Computed values

| formula | space group | case | method | remark | result |
|---|---|---|---|---|---|
| monoclinic In3Ga2AlP6 | Pm | - | DFT-PBEsol | - | hole mass (harmonic mean over directions) 0.212 m_e |
| trigonal ordered Mg0.125Hg0.875S0.5Se0.5 | P3m1 | +2.4% (11-20) biaxial strain | DFT (r2SCAN) | - | strain normal to the (11-20) plane -2.650 % |
| CrB-type VB | Cmcm | - | optB88-vdW | - | density of states within about 0.2 eV of the Fermi level 0.312 states/eV per atom; mean Fermi velocity 3.917 10⁵ m/s |
| orthorhombic Mg2HgS2Te | Cmc2_1 | - | hybrid DFT (HSE06) | - | calculated smallest direct gap 2.484 eV |
| rhombohedral CaMgC2N4 | R-3m | - | DFT-PBEsol | - | static dielectric constant 8.9 |
| rhombohedral VPt2S6 | R-3 | ferromagnetic order | hybrid DFT (HSE06) | doubtful: the run may have ended in a false, metastable or unconverged electronic or spin state | calculated band gap 0.00 eV |
| orthorhombic SrZrO3 | Pnma | - | CAM-B3LYP | - | calculated band gap 8.56 eV |
| tetragonal Hf2Co | I4/mcm | - | SevenNet-0 (machine-learned potential) | - | elastic constant C44 4.77 GPa; Poisson's ratio (Hill average) 0.457 |